GaAs, sodium-for-gallium substitution (Na(Ga)) by HSE (remark: further charges may be stable) => transition level above valence band (0/-1) 0.43 eV, transition level below conduction band (0/-1) 0.93 eV, transition level above valence band (-1/-2) 0.66 eV, transition level below conduction band (-1/-2) 0.69 eV